formula & space group & case & theory & result \\
\hline
tetragonal AgAsOF$_{4}$ & I$\bar{4}$, no. 82 & - & r²SCAN+rVV10 & average volume per atom 13.2 Å³ per atom \\
cubic Tl$_{2}$Pb$_{2}$O$_{3}$ & I2$_{1}$3, no. 199 & - & r²SCAN+rVV10 & calculated E$_{g}$ 2.20 eV \\
TmPtOS2Cl & P-3m1 & temperature: 300 & r²SCAN+rVV10 & Tr(κ$_{L}$)/3 of the isotopically pure material at 300 K (BTE, r2SCAN functional) 43.17 W/m-K; four-phonon contribution to the total scattering rate of heat-carrying phonons at 300 K (BTE, r2SCAN) 4 %; κ-weighted median phonon MFP (r2SCAN, BTE, 300 K) 152.7 nm \\
PbBrCl3 & P21/m & - & HSE06 hybrid DFT & calculated minimum vertical gap between the valence and conduction bands 3.18 eV \\